Q: What does r2SCAN shifted to the HSE06 gap with spin–orbit coupling give for BiSAt (space group P21/m, #11)?
A: The refractive index at 589 nm (at 17° from a) is 3.47, the refractive index at 589 nm (along b) is 3.61 and the refractive index at 589 nm (at 22° from c) is 3.61.

Q: What does r2SCAN meta-GGA give for ZrRh2Si2 (space group I4/mmm, #139)?
A: The mean Bader charge (Zr) is 1.73 e, the mean Bader charge (Rh) is -1.12 e and the mean Bader charge (Si) is 0.26 e.

Task: estimate the r2SCAN+rVV10 result for C10H10FN2O2V (space group C2/c, #15).
Answer: nearest neighbours (H–C) 1.08 Å, nearest neighbours (N–C) 1.34 Å, nearest neighbours (V–O) 1.62 Å and nearest neighbours (V–F) 1.83 Å

Q: What does r2SCAN+rVV10 give for Co2Te3Se (space group C2/m, #12)?
A: The nearest neighbours (Co–Se) is 2.37 Å and the nearest neighbours (Co–Te) is 2.51 Å.

Task: estimate the r2SCAN meta-GGA result for Ni3Pt2 (space group I4/mmm).
Answer: states at the Fermi level per eV per atom of its element (Ni 3d) 1.19 and states at the Fermi level per eV per atom of its element (Pt 5d) 0.66

Q: What does r2SCAN shifted to the HSE06 gap give for KNaTa2O6 (space group P4/mmm, #123)?
A: The refractive index at long wavelengths is 2.08, the electronic permittivity is 4.33, the refractive index at 589 nm is 2.15, the birefringence at long wavelengths is 0.000, the birefringence at 589 nm is 0.000 and the Abbe number is 23.

Task: estimate the r2SCAN meta-GGA result for MgZnS2 (space group P3m1, #156).
Answer: field gradient Vzz (Mg) 0.176 ×10²¹ V/m², field gradient's asymmetry (Mg) 0.00, quadrupole coupling size (Mg) 0.845 MHz, highest NQR line (Mg) 0.254 MHz, field gradient Vzz (Zn) -0.51 ×10²¹ V/m² and field gradient's asymmetry (Zn) 0.00

Task: estimate the r2SCAN+rVV10 result for Ba12Pt5In (space group C2/m, #12).
Answer: mean Bader charge (Ba) 0.87 e, mean Bader charge (Pt) -1.75 e and mean Bader charge (In) -1.72 e

Task: estimate the r2SCAN+rVV10 shifted to the HSE06 gap result for Rb3TlNp3S8 (space group R-3m, #166).
Answer: refractive index at long wavelengths 2.68, electronic permittivity 7.17, refractive index at 589 nm 2.55, birefringence at long wavelengths 0.638, birefringence at 589 nm 0.233 and onset of direct absorption at 1 per μm 0.88 eV

Q: What does r2SCAN+rVV10 give for C5H9NO2 (space group P212121, #19)?
A: The hole mass (along b) is 5.0 m_e, the hole mass (along a) is 6.8 m_e and the hole mass (along c) is 7.3 m_e.

Task: estimate the r2SCAN meta-GGA result for Ti2Pt3Cu2 (space group C2/m, #12).
Answer: interband ε2 (0.5 eV) 34, interband ε2 (0.75 eV) 32, interband ε2 (1 eV) 33, interband ε2 (1.25 eV) 31, interband ε2 (1.5 eV) 25 and interband ε2 (2 eV) 22

Q: What does r2SCAN+rVV10 give for CsAg2AuS2 (space group C2/m, #12)?
A: The electrons per atom (filled shells, S 3p) is 4.8 and the band centre from the valence band top (filled shells, S 3p) is -2.92 eV.

Task: estimate the r2SCAN meta-GGA result for VFe5Si2 (space group R-3m).
Answer: volume 10.8 Å³ per atom

Task: estimate the r2SCAN+rVV10 result for Cs2Pd2USe4 (space group C2/m, #12).
Answer: calculated band gap with spin-orbit coupling 0.00 eV

Task: estimate the r2SCAN meta-GGA result for Hf5Sn3N (space group P63/mcm, #193).
Answer: electrons per atom (filled shells, Hf 5d) 3.0, band centre from the Fermi level (filled shells, Hf 5d) -2.47 eV, electrons per atom (filled shells, Sn 5s) 1.2, band centre from the Fermi level (filled shells, Sn 5s) -8.34 eV, electrons per atom (filled shells, Sn 5p) 3.0 and band centre from the Fermi level (filled shells, Sn 5p) -3.21 eV

Task: estimate the r2SCAN meta-GGA result for La5AuIn2 (space group Pbam, #55).
Answer: absorption of a small sphere in water (400 to 700 nm) 22 μm²/μm³ and absorption of a small sphere in water (700 to 1350 nm) 4.8 μm²/μm³

Task: estimate the r2SCAN meta-GGA result for Eu2Zn2O2SeS (space group P3m1).
Answer: magnetisation 1.05 T and spin polarisation at Fermi level 89 %

Task: estimate the r2SCAN meta-GGA result for PtCu4Zn5 (space group P4/mmm, #123).
Answer: unscreened plasma energy of free electrons 7.82 eV, least unscreened plasma energy over polarisations 7.36 eV, lowest plasmon 13.49 eV, plasmonic quality −ε1/ε2 at 633 nm 2.7, sunlight absorbed by an opaque piece 21 % and daylight through a 10 nm film 51 %

Task: estimate the r2SCAN meta-GGA result for Sr5Ti2N6 (space group P-1, #2).
Answer: volume 17.5 Å³ per atom

Q: What does r2SCAN meta-GGA give for Sr2MgZn (space group P4/mmm, #123)?
A: The volume is 33.0 Å³ per atom.

Task: estimate the r2SCAN+U+rVV10 result for CsNiI3 (space group P63/mmc, #194).
Answer: quadrupole coupling size (Ni) 1.69 MHz, highest NQR line (Ni) 0.852 MHz, field gradient Vzz (I) -26.9 ×10²¹ V/m², field gradient's asymmetry (I) 0.56, quadrupole coupling size (I) 448 MHz and highest NQR line (I) 128 MHz

Q: What does r2SCAN meta-GGA give for Ba2Zn3Ga4Sn (space group P-4m2, #115)?
A: The field gradient Vzz (Ba) is -3.91 ×10²¹ V/m², the field gradient's asymmetry (Ba) is 0.96, the quadrupole coupling size (Ba) is 22.3 MHz, the highest NQR line (Ba) is 12.8 MHz, the field gradient Vzz (Sn) is -11.6 ×10²¹ V/m² and the field gradient's asymmetry (Sn) is 0.00.

Q: What does r2SCAN shifted to the HSE06 gap give for Sr2LaSbO6 (space group R-3, #148)?
A: The refractive index at long wavelengths is 1.88, the electronic permittivity is 3.55, the refractive index at 589 nm is 1.91, the birefringence at long wavelengths is 0.034, the birefringence at 589 nm is 0.036 and the Abbe number is 44.

Task: estimate the r2SCAN+U result for CaY2VO6 (space group P1, #1).
Answer: field gradient Vzz (Ca) 2.41 ×10²¹ V/m², field gradient's asymmetry (Ca) 0.24, quadrupole coupling size (Ca) 2.38 MHz, highest NQR line (Ca) 0.506 MHz, field gradient Vzz (V) 6.10 ×10²¹ V/m² and field gradient's asymmetry (V) 0.06